crystal & case & theory & remark & result \\
\hline
P-4m2 phase of GaAlAs2 with carbon substituted for 6.25% of its gallium atoms (6.8×10²⁰ dopants per cm³) & ordered alloy, periodic array of neutral dopants, at the undoped r2SCAN lattice, no spin-orbit coupling & r²SCAN & not checked against measurements & supercell magnetic moment per dopant atom 0.46 Bohr magnetons; μ(C) 0.07 Bohr magnetons; spin moment on the atoms adjacent to C 0.09 Bohr magnetons \\
3C-SiC (F-43m) containing 3.0×10²¹ cm⁻³ of substitutional O_Si (6.25% of the Si sublattice) & periodic array of neutral dopants, at the undoped r2SCAN lattice, site symmetry mm2, no spin-orbit coupling & LAK on r2SCAN geometries & not checked against measurements & supercell magnetic moment per dopant atom 2 Bohr magnetons; μ(O) 0.13 Bohr magnetons; spin moment on the atoms adjacent to O 0.82 Bohr magnetons \\
Sn-doped GaN (P63mc, 6.25% of N sites substituted, 2.7×10²¹ cm⁻³) & periodic array of neutral dopants, at the undoped r2SCAN lattice, no spin-orbit coupling & HSE06 on r2SCAN geometries & not checked against measurements & supercell magnetic moment per dopant atom 0.78 Bohr magnetons; μ(Sn) 0.27 Bohr magnetons; spin moment on the atoms adjacent to Sn 0.14 Bohr magnetons \\
P42/mnm phase of SnO2 containing 1.1×10²¹ vanadium atoms per cm³ in place of 4.17% of its tin atoms & periodic array of neutral dopants, at the undoped r2SCAN lattice, no spin-orbit coupling & r²SCAN & not checked against measurements & supercell magnetic moment per dopant atom 1 Bohr magnetons; μ(V) 1.01 Bohr magnetons; spin moment on the atoms adjacent to V -0.12 Bohr magnetons \\
rutile GeO2 (P42/mnm) with Nb on 2.08% of the Ge sites (7.5×10²⁰ cm⁻³) & periodic array of neutral dopants, at the undoped r2SCAN lattice, no spin-orbit coupling & LAK on r2SCAN geometries & not checked against measurements & supercell magnetic moment per dopant atom 1 Bohr magnetons; μ(Nb) 0.78 Bohr magnetons; spin moment on the atoms adjacent to Nb -0.05 Bohr magnetons \\
MgZnO2 (Pmc21) with 12.5% of the Mg sites occupied by Ce (2.6×10²¹ cm⁻³) & ordered alloy, periodic array of neutral dopants, at the undoped r2SCAN lattice, no spin-orbit coupling & TASK on r2SCAN geometries & not checked against measurements & supercell magnetic moment per dopant atom 1.23 Bohr magnetons; μ(Ce) 1.02 Bohr magnetons; spin moment on the atoms adjacent to Ce -0.06 Bohr magnetons \\
rutile GeO2 (P42/mnm) with Ta at 4.17% of the Ge positions and a dopant density of 1.5 × 10²¹ /cm³ & periodic array of neutral dopants, at the undoped r2SCAN lattice, no spin-orbit coupling & LAK on r2SCAN geometries & not checked against measurements & supercell magnetic moment per dopant atom 0.97 Bohr magnetons; μ(Ta) 0.68 Bohr magnetons; spin moment on the atoms adjacent to Ta -0.05 Bohr magnetons \\
InGaZnO4:W (R3m) at a doping concentration of 4.9×10²⁰ cm⁻³ (4% of Ga replaced) & crystal with Ga and Zn in separate layers, periodic array of neutral dopants, at the undoped r2SCAN lattice, site symmetry 3m, no spin-orbit coupling & TASK on r2SCAN geometries & not checked against measurements; another form is close in energy, and other methods may prefer it & supercell magnetic moment per dopant atom 2.04 Bohr magnetons; μ(W) 1.63 Bohr magnetons; spin moment on the atoms adjacent to W 0.06 Bohr magnetons \\